Computed values

revPBE gives W2CoNi in P4/mmm (remark: not the ground state) a magnetic moment of 0.19 μB/atom.